a (11-23) grain boundary in Ru with S in hole 3 and its roomy atom taken out was studied in PET-MAD (a learned potential), where its per-defect segregation energy equals -2.04 eV, its specific grain-boundary energy equals 0.56 J/m^2 and its grain boundary excess volume equals 0.620 Å.
a Σ5(310) grain boundary in Cu (structure 2) was studied in r²SCAN, where its specific grain-boundary energy equals 1.28 J/m^2, its grain boundary excess volume equals 0.283 Å and its specific resistance AR equals 0.2059 fΩ m².
Within PET-MAD (a learned potential), the Si⁰–Si²⁺–O diffusion pathway for potassium at the interface between (001) silicon and SiO2 (model A, entry 12: Si–Si = 2.33 Å, Si–O–Si = 138°) is found to have an E_final − E_initial for the jump of -2.42 eV and a diffusion barrier of 0.0433 eV.
Within a tunnelling model on r²SCAN (VASP, relaxed), the P_Si defect coordinated to 4 Ti and 2 Si at site 3 in plane 1 of Si/a-Ti0.50Si0.50 junction sample 7 is found to have a log10 of the specific contact resistivity in Ω·cm² of -9.23.
Within OrbMol (a learned potential, on PBE0 structures), the insertion of SiHCl into H3Ge-PH2 is found to have a binding energy (BE) of the intermediate complex of 61.62 kJ mol⁻¹, a ΔE‡ for insertion of 33.36 kJ mol⁻¹ and a reaction energy ΔE of -190.37 kJ mol⁻¹.
the Ge hop at a rough Si(001)–SiO2 boundary (path Si²⁺-O-Si⁴⁺, across 15, θ(Si-O-Si) = 142°, strain ε = -4.5%) was studied in HSE06, where its E_final − E_initial for the jump equals 0.499 eV and its diffusion barrier equals 0.83 eV.
the Si(I)–Si(II)–O migration path of As at the Si(001)–SiO2 boundary (thick rough structure A, entry 16, Si–Si = 2.37 Å, Si–O–Si = 136°) was studied in HSE06, where its formation energy with the atom's chemical potential taken in crystalline Si equals 1.93 eV, its E_final − E_initial for the jump equals 1.37 eV and its diffusion barrier equals 1.77 eV.
Within r²SCAN (VASP, four layers), oxygen on Ir(111) is found to have an O adatom adsorption energy (1/4 ML) of -1.69 eV, a differential adsorption energy of oxygen on going from 1/4 to 1/2 monolayer of -1.41 eV and a differential O adsorption energy from 1/2 to 1 ML of -0.406 eV.
a Σ11(113) grain boundary in Ir with H in hole 2 and Si for its roomy atom was studied in PET-MAD (a learned potential), where its per-defect segregation energy equals -0.408 eV, its specific grain-boundary energy equals -0.608 J/m^2 and its grain boundary excess volume equals 1.49 Å.
a Σ5 twist (100) grain boundary in Co, second form, with B in hole 1 and B in hole 2 and B in hole 3 was studied in PET-OMATPES (a learned potential), where its per-defect segregation energy equals -2.14 eV, its specific grain-boundary energy equals -1.72 J/m^2 and its grain boundary excess volume equals 0.603 Å.
Within r²SCAN (VASP, relaxed, force limit: 0.01, k points: 4), B for Si in plane 3 (site 4, with 4 Si as neighbours) at a contact of amorphous Ti0.50Si0.50 on Si, sample 14 is found to have an impurity segregation energy from the bulk of -0.509 eV, a change in electron barrier height (ΔΦB,n) of 0.299 eV and a change in volume relative to the undoped structure of -10.1 Å³.
Within r²SCAN, a (10-14) grain boundary in Ru, second form is found to have a specific grain-boundary energy of 1.90 J/m^2, a grain boundary excess volume of 0.279 Å and a specific resistance AR of 0.5113 fΩ m².
In for Si in plane 1 (site 3, with 2 Ti and 3 Si as neighbours) at a contact of amorphous Ti0.50Si0.50 on Si, sample 10 was studied in PET-MAD (a learned potential, unrelaxed), where its impurity segregation energy from the bulk equals -0.666 eV.
Within r²SCAN (our DFT code), O on Ta(110) is found to have an O adatom adsorption energy (1/4 ML) of -5.38 eV, a differential adsorption energy of oxygen on going from 1/4 to 1/2 monolayer of -5.13 eV, a differential O adsorption energy from 1/2 to 1 ML of -4.21 eV and a surface-normal vibrational wavenumber of O at 1/4 ML of 495 cm^-1.
oxygen on -0.5%-strained Pt_ML/Rh(111) was studied in PET-MAD (a learned potential), where its O adatom adsorption energy (1/4 ML) equals -1.46 eV, its differential adsorption energy of oxygen on going from 1/4 to 1/2 monolayer equals -0.742 eV, its differential O adsorption energy from 1/2 to 1 ML equals 0.58 eV and its surface-normal vibrational wavenumber of O at 1/4 ML equals 468 cm^-1.
the σ-bond insertion of SiH(NH2) into H3CH2Si–Cl was studied in CCSD(T) at the basis limit, where its binding energy (BE) of the intermediate complex equals 9.69 kJ mol⁻¹, its ΔE‡ for insertion equals 36.58 kJ mol⁻¹ and its reaction energy ΔE equals -155.47 kJ mol⁻¹.
chemisorbed oxygen on Rh(111) dosed at 450 K with 10 L of O2 was studied in the mean of r²SCAN and BEEF-vdW, where its adsorption energy of the last-adsorbed oxygen atoms equals -1.39 eV and its average adsorption energy per O atom equals -1.79 eV.
Within a tunnelling model on r²SCAN (VASP, relaxed), B for Ge in plane 1 (site 5, with 4 Ti and 2 Ge as neighbours) at a contact of amorphous Ti0.50(Si,Ge)0.50 on Si0.5Ge0.5, wide sample 9 is found to have a log10 of the specific contact resistivity in Ω·cm² of -9.21.
Within PET-MAD (a learned potential), the beryllium diffusion step along an O-Si⁴⁺-O unit in -4.0%-strained amorphous SiO2 (structure A, around site 80, 138° and 171° Si-O-Si bridges) is found to have a formation energy with the atom's chemical potential taken in crystalline Si of 0.879 eV and an E_final − E_initial for the jump of 0.145 eV.
Within PET-MAD (a learned potential, unrelaxed), P in a void of the film (site 1, with 1 Ti, 3 Ge and 2 Si as neighbours) at a contact of amorphous Ti0.50(Si,Ge)0.50 on Si0.5Ge0.5, sample 19 is found to have an impurity segregation energy from the bulk of 2.17 eV.
Within PET-MAD (a learned potential), a Σ5(210) iridium grain boundary with carbon occupying interstitial position 1 is found to have a per-defect segregation energy of -0.751 eV, a specific grain-boundary energy of 0.671 J/m^2 and a grain boundary excess volume of 0.549 Å.
Within PET-MAD (a learned potential), oxygen on a monolayer of Be on Ni(111) is found to have an O adatom adsorption energy (1/4 ML) of -5.62 eV, a differential adsorption energy of oxygen on going from 1/4 to 1/2 monolayer of -5.77 eV, a differential O adsorption energy from 1/2 to 1 ML of -5.20 eV and a surface-normal vibrational wavenumber of O at 1/4 ML of 489 cm^-1.
Se for Si in plane 1 (site 3, with 4 Ti and 2 Si as neighbours) at a contact of amorphous Ti0.50Si0.50 on Si, sample 14 was studied in r²SCAN (VASP, relaxed, force limit: 0.01), where its impurity segregation energy from the bulk equals -1.52 eV, its change in electron barrier height (ΔΦB,n) equals -0.0209 eV and its change in volume relative to the undoped structure equals 3.56 Å³.
oxygen on -3%-strained Os_ML/Ag(111) was studied in PET-MAD (a learned potential), where its O adatom adsorption energy (1/4 ML) equals -5.02 eV, its differential adsorption energy of oxygen on going from 1/4 to 1/2 monolayer equals -3.74 eV, its differential O adsorption energy from 1/2 to 1 ML equals -2.99 eV and its surface-normal vibrational wavenumber of O at 1/4 ML equals 469 cm^-1.
Sn for Si in plane 3 (site 3, with 4 Si as neighbours) at a contact of amorphous Co0.50Si0.50 on Si, sample 2 was studied in r²SCAN (VASP, relaxed, force limit: 0.01), where its impurity segregation energy from the bulk equals -0.0746 eV, its change in electron barrier height (ΔΦB,n) equals -0.0142 eV and its change in volume relative to the undoped structure equals 6.73 Å³.
oxygen on a monolayer of Al on Rh on Al(111) at -4.5% strain was studied in BEEF-vdW (VASP), where its O adatom adsorption energy (1/4 ML) equals -4.30 eV and its differential adsorption energy of oxygen on going from 1/4 to 1/2 monolayer equals -4.34 eV.
Within PET-MAD (a learned potential), Si hopping along Si¹⁺-NH(for O)-C(for Si²⁺) at a Si(110)/SiO2 interface, model A (across 10: Si-O-Si 139°) is found to have an E_final − E_initial for the jump of -0.988 eV and a diffusion barrier of 0.45 eV.
Within PET-MAD (a learned potential), atomic oxygen on an Al monolayer on Mo/Al(111) at a strain of -1% is found to have an O adatom adsorption energy (1/4 ML) of -5.43 eV, a differential adsorption energy of oxygen on going from 1/4 to 1/2 monolayer of -5.35 eV, a differential O adsorption energy from 1/2 to 1 ML of -6.27 eV and a surface-normal vibrational wavenumber of O at 1/4 ML of 382 cm^-1.
Within PET-MAD (a learned potential), N jump in a-SiO2 (model C, path O–Si⁴⁺–O, site 33, θ(Si–O–Si) = 126°, 155°) is found to have an E_final − E_initial for the jump of 0.358 eV and a diffusion barrier of 1.85 eV.
Within r²SCAN, a Σ5 twist (100) grain boundary in Co with F in hole 3 and N for its roomy atom and B for its tight atom is found to have a per-defect segregation energy of -1.29 eV, a specific grain-boundary energy of -0.785 J/m^2, a grain boundary excess volume of 0.963 Å and a specific resistance AR of 1.217 fΩ m².
Within PET-MAD (a learned potential), Ne hopping along Si⁰-Si³⁺-O at a Si(110)/SiO2 interface, model C (entry 40: Si-Si 2.34 Å, Si-O-Si 140°) is found to have a formation energy with the atom's chemical potential taken in crystalline Si of -2.65 eV and a diffusion barrier of 0.00891 eV.
the Se-for-Si substitution in layer 3 of wide a-Ti0.50(Si,Ge)0.50/Si0.5Ge0.5 interface sample 4 (site 1, NN: 2 Ge + 2 Si) was studied in r²SCAN (VASP, relaxed), where its impurity segregation energy from the bulk equals -0.899 eV, its change in electron barrier height (ΔΦB,n) equals -0.0745 eV and its change in volume relative to the undoped structure equals 5.69 Å³.